Simulation summary

We ran DFT-LDA on Mo3ReS8 (Imm2) (+1% biaxial strain in the (001) plane) and found that its electronic DOS in a window of about ±0.4 eV centered on the Fermi energy is 0.240 states/eV per atom, its strain-induced change in total energy is 1.567 meV per atom and its average in-plane stress (tensile positive) is 1.389 GPa.
We ran r²SCAN+D3(BJ) on Si5C7 (Cm) and found that its electronic DOS in a window of about ±0.4 eV centered on the Fermi energy is 0.085 states/eV per atom.
When Ta2Si2CGe3 (Cmm2) (pressurized to 8 GPa) is calculated with DFT (PBEsol), the electronic DOS in a window of about ±0.4 eV centered on the Fermi energy is 0.392 states/eV per atom.
We ran DFT (PBEsol) on RuNi3Si8 (Cmmm) and found that its electronic DOS in a window of about ±0.4 eV centered on the Fermi energy is 0.239 states/eV per atom.
We ran DFT (PBEsol) on RuPtNi6Si8 (Pm) and found that its electronic DOS in a window of about ±0.4 eV centered on the Fermi energy is 0.310 states/eV per atom.
When Li3Fe3PdO8 (R-3m) is calculated with DFT (PBEsol) (remark: doubtful: two programs disagree under PBEsol), the electronic DOS in a window of about ±0.4 eV centered on the Fermi energy is 0.407 states/eV per atom.
We ran optB86b-vdW on Na9Ga4 (Cmcm) (pressurized to 3 GPa) (remark: doubtful) and found that its electronic DOS in a window of about ±0.4 eV centered on the Fermi energy is 0.379 states/eV per atom.
When AlP2N3 (C2/m) (+1% biaxial strain in the (001) plane) is calculated with vdW-DF-C09, the electronic DOS in a window of about ±0.4 eV centered on the Fermi energy is 0.151 states/eV per atom.